Calculated properties

Within r²SCAN, ScZr2As (space group Cmcm) is found to have a shear modulus G of 54.2 GPa, a Young's modulus (Y) of 138 GPa, a transverse contraction ratio of 0.27, a ρ of 5.94 g/cc, a bulk modulus B of 97.7 GPa and an elastic anisotropy index Aᵁ of 0.47.